Computed values

Ba4NiPt (P2/m, monoclinic)
functional: r²SCAN
DOS near EF (about ±0.4 eV): 0.637 states/eV per atom
highest Γ-point phonon frequency of the simulation cell: 106.9 cm⁻¹
formation energy referenced to the R-3m phases of Ba2Pt and Ba2Ni: 3.161 meV/atom

Ta2WVS8 (Pmm2, orthorhombic)
functional: r2SCAN+D3(BJ)
DOS near EF (about ±0.4 eV): 0.300 states/eV per atom
near-EF spin polarization: -12.31 %
maximum local spin moment: 1.308 μ_B

CdSe (P6222)
functional: optPBE-vdW
DOS near EF (about ±0.4 eV): 0.088 states/eV per atom

Y6Pd2Li3Ag (I4mm, tetragonal)
functional: PBEsol
DOS near EF (about ±0.4 eV): 0.906 states/eV per atom
modulus of rigidity (Hill average): 24.82 GPa
E_VRH: 64.19 GPa
highest Γ-point phonon frequency of the simulation cell: 339.2 cm⁻¹
formation energy referenced to the P4/mmm phases of Y3PdAg2 and Y3PdLi2: -12.21 meV/atom
Hill-averaged Poisson ratio: 0.293

Mo3SnS7Te (P3m1, trigonal), uniaxially strained by +1% along [1-100], zero transverse strain
functional: r2SCAN+D3(BJ)
DOS near EF (about ±0.4 eV): 0.087 states/eV per atom
strain energy per atom: 1.187 meV/atom
uniaxial stress σ (positive in tension): 1.905 GPa

gamma-MoC (P-6m2)
functional: r²SCAN
DOS near EF (about ±0.4 eV): 0.214 states/eV per atom
modulus of rigidity (Hill average): 252.5 GPa
E_VRH: 614.8 GPa
second-order elastic constant C11: 645.4 GPa
second-order elastic constant C12: 220.5 GPa
second-order elastic constant C13: 163.2 GPa

TiVC (I41md, tetragonal)
functional: r2SCAN-L
DOS near EF (about ±0.4 eV): 0.705 states/eV per atom

NbRu5 (Cmmm, orthorhombic)
functional: LDA
DOS near EF (about ±0.4 eV): 1.050 states/eV per atom

Rh3Pd3Zn3InGa2 (Cmm2), at 8 GPa
functional: rMS-RPBEl
DOS near EF (about ±0.4 eV): 0.321 states/eV per atom

Ca5Ag (P4/mmm, tetragonal)
functional: PBEsol
DOS near EF (about ±0.4 eV): 1.022 states/eV per atom

Ca2PdPt3 (R-3m, rhombohedral)
functional: PBEsol
DOS near EF (about ±0.4 eV): 0.580 states/eV per atom
modulus of rigidity (Hill average): 61.10 GPa
E_VRH: 160.2 GPa
highest Γ-point phonon frequency of the simulation cell: 243.8 cm⁻¹
Hill-averaged Poisson ratio: 0.311
aggregate compressional wave velocity VP: 4.366 km/s

Ba2Co3IrAs4 (C222, orthorhombic)
functional: PBEsol
remark: doubtful: it relaxed to a cell whose proportions differ from the given one's by over 8%
DOS near EF (about ±0.4 eV): 0.706 states/eV per atom
near-EF spin polarization: 6.92 %
modulus of rigidity (Hill average): 44.59 GPa
E_VRH: 113.9 GPa
highest Γ-point phonon frequency of the simulation cell: 298.9 cm⁻¹
maximum local spin moment: 0.424 μ_B

Ta3NbAs4O4 (P1)
functional: PBEsol
DOS near EF (about ±0.4 eV): 0.405 states/eV per atom

Pd6CuAu2Zn3 (Cmmm, orthorhombic)
functional: BLYP
DOS near EF (about ±0.4 eV): 0.268 states/eV per atom

Ga2Al3S8 (C2/m, monoclinic)
functional: HSE06
DOS near EF (about ±0.4 eV): 0.228 states/eV per atom

Cd4S2TeSe (I-4m2)
functional: r²SCAN
DOS near EF (about ±0.4 eV): 0.204 states/eV per atom
highest Γ-point phonon frequency of the simulation cell: 254.4 cm⁻¹

Y3C2 (C2/m)
functional: r²SCAN
DOS near EF (about ±0.4 eV): 0.360 states/eV per atom

Sb2GaP3 (R3, rhombohedral), in the In2GaP3 lattice
functional: OFR2
DOS near EF (about ±0.4 eV): 0.430 states/eV per atom

VCrNi8 (P4/m)
functional: PBEsol
DOS near EF (about ±0.4 eV): 1.346 states/eV per atom
modulus of rigidity (Hill average): 109.4 GPa
E_VRH: 285.7 GPa
highest Γ-point phonon frequency of the simulation cell: 285.1 cm⁻¹
formation energy referenced to the I4/m phases of VNi4 and CrNi4: -1.404 meV/atom
Hill-averaged Poisson ratio: 0.306

TaAu2 (P21/m)
functional: r2SCAN+D3(BJ)-ATM
DOS near EF (about ±0.4 eV): 0.527 states/eV per atom

HfZrTiN3 (P63mc)
functional: HSE06
DOS near EF (about ±0.4 eV): 0.247 states/eV per atom

MgLaAgSiGe (C2221, orthorhombic)
functional: PBEsol
DOS near EF (about ±0.4 eV): 0.424 states/eV per atom
modulus of rigidity (Hill average): 38.95 GPa
E_VRH: 100.5 GPa
highest Γ-point phonon frequency of the simulation cell: 349.7 cm⁻¹
formation energy referenced to the I-4m2 phases of MgLaAgSi2 and MgLaAgGe2: 2.392 meV/atom
Hill-averaged Poisson ratio: 0.290

ordered Ta1.5Nb0.5W3Ti (Immm, orthorhombic)
functional: LDA
DOS near EF (about ±0.4 eV): 0.957 states/eV per atom

LuBiO2 (R-3m, rhombohedral)
functional: PBEsol
DOS near EF (about ±0.4 eV): 0.174 states/eV per atom